formula & system & method & remark & C$_Q$(²³Na) [MHz] & ∫(ρ↑ − ρ↓) dV over the atom's Voronoi cell [electrons] \\
\hline
antiferrodistortive strontium titanium trioxide & Na-Na pair (Na$_{\mathrm{Sr}}$–Na$_{\mathrm{Sr}}$), charge -1, spin 1/2, about C1 symmetry, nucleus: Na with 11 O at 2.60 to 2.97 Å, part of the defect, 6.19 Å from the atom with the most spin & HSE06 & this charge is never the stable one; some of the distortion may be the host's own & 0.43 & 0.000 \\